First-principles data

CaF2 (space group No. 225), magnesium interstitial; hybrid DFT (HSE06); Mg–F nearest-neighbour bond length for charge +2: 2.13 angstrom